{"formula": "fluorinated monoclinic HfO2(-111) at a coverage of 18.3 F nm⁻²", "case": "recoil ejection of HfF from the surface, kick 25° from the outward normal at a random open azimuth to the group HfF as a whole, which has 3 Hf-O and 4 Hf-F bonds to the surface and whose Hf lies 1.78 Å below the highest atom, 1.31 nm² cell at 0 K", "xc": "r2SCAN molecular dynamics", "remark": "not checked against measurements; may be off, as the trajectory didn't conserve energy well", "estimated outward translational kinetic energy of emitted HfF4 far from the surface, given a recoil of 13 eV [eV]": 0.04}